Calculated properties

## Ca5Bi3O12 (calcium bismuth oxide) [P-62m, No. 189]
r²SCAN results
elastic constant (C11): 170 GPa
elastic constant (C12): 68.1 GPa
elastic constant (C13): 63.2 GPa
elastic constant (C33): 238 GPa
elastic constant (C44): 57.6 GPa

## GaMo3Se3 (gallium molybdenum selenide) [P6_3/m, No. 176]
HSE06 results
calculated band gap: 0.00 eV

## Rb4IO6 [R-3c, No. 167]
r²SCAN results
calculated band gap: 0.00 eV

## C20H22B2N2O14 [P-1, No. 2]
r2SCAN+rVV10 results
electron mass (along a): 2.9 m_e